[MACE-MPA-0 (machine-learned potential)] MnP-type PtSi, Si-site Cd, 1 in 16: substitutional energy = 0.88 eV
[r2SCAN] MoSi2-type AlAu2, Al-site Mg, 1 in 9: substitutional energy = -0.59 eV
[PBEsol] Al5Co (P-3m1, #164), Al-site Ge (site 2 of 3), 1 in 20: substitutional energy = 0.28 eV
[PBEsol] Pt2ScSi2 (P4/nmm, #129), Si-site Ni (4-fold site), 1 in 16 (remark: doubtful): substitutional energy = 0.80 eV
[MS-B86bl] D022 NbAl3 (I4/mmm), Hf substituting for Al (site 1 of 2), 1 in 27 (remark: doubtful: it includes the strain energy of another functional's geometry): substitutional energy = 0.81 eV
[PET-OMAD-S+D3(BJ) (machine-learned potential)] Ga2In4Te3Se3 (Cm, #8), Te-site As (next to 2 Ga and 1 In), 1 in 9: substitutional energy = 0.57 eV
[r2SCAN] Hf4GaSnN2 (P-6m2), Zr substituting for Hf (site 2 of 2), 1 in 16: substitutional energy = -0.15 eV
[AM05] InPt6Sc (P4/mmm, #123), In-site Cd, 1 in 4 (remark: doubtful: it includes the strain energy of another functional's geometry): substitutional energy = 0.72 eV
[r2SCAN] perovskite TiYO3, O-site Si (4-fold site), 1 in 24: substitutional energy = 8.86 eV
[PBEsol] Al2NiO4 (I41/amd, #141), Ni-site Mn, 1 in 4: substitutional energy = -1.76 eV
[LDA] Co7Ti4Ge6 (Im-3m, #229), Ge-site As, 1 in 12 (remark: doubtful: it includes the strain energy of another functional's geometry): substitutional energy = -0.20 eV
[r2SCAN+SOC] Bi2Pd4Ca (P42/mnm, #136), Ca-site Sr, 1 in 4 (remark: doubtful: it includes the strain energy of another functional's geometry): substitutional energy = -0.19 eV